Simulation summary

Crystal & System & Theory & Remark & Result \\
\hline
unsupported 6-cation-layer Hf$_{0.5}$Zr$_{0.5}$O$_2$ (100) slab cleaved from the monoclinic P21/c phase & Hf/Zr alternating plane by plane, ε$_{xx}$ = ε$_{yy}$ = +1.5%, unpassivated & r2SCAN+rVV10 & not checked against measurements; the k-mesh can miss a band edge & ionization energy averaged over both surfaces 7.54 eV; EA (average of both surfaces) 3.64 eV; computed E$_g$ (counting any surface states) 3.91 eV \\
a free-standing (010) film of 6 cation layers cut from polar orthorhombic (Pca21) HfO2 & polar axis c, with 1 HCl taken up on each face per 26 Å² cell & HSE06 on r2SCAN+rVV10 geometries & not checked against measurements; sensitive to the arrangement of H; the k-mesh can miss a band edge & ionization energy averaged over both surfaces 8.86 eV; EA (average of both surfaces) 3.26 eV; computed E$_g$ (counting any surface states) 5.60 eV \\
substrate-free ZrO$_2$ film with a thickness of 12 cation layers, cut parallel to the (001) plane of the polar Pca21 crystal & polar axis along c, 1×2 supercell, 1 O²⁻ transferred from the negative to the positive surface per 53 Å² & one-shot HSE06 on r2SCAN+rVV10 orbitals and geometries & not checked against measurements; the k-mesh can miss a band edge & ionization potential E$_{vac}$ − E$_{VBM}$ at the positively polarized surface 8.03 eV; ionization potential of the negatively polarized surface 8.25 eV; electron affinity χ of the positively poled surface 3.11 eV; EA (negative polar face) 3.33 eV; computed E$_g$ (counting any surface states) 4.92 eV \\